Compound, Space group, Theory, Remark, Electron effective mass in the heaviest direction [mₑ], Average hole effective mass [mₑ], Smallest principal effective mass of holes [mₑ], Largest principal effective mass of holes [mₑ]
(C3AsN3BrF7)(C3AsN3F8)3, P1, "a calculation of effective masses (r²SCAN on HSE06+D3's structure, without spin-orbit coupling)", or more, 50, 50.00, 50.00, 50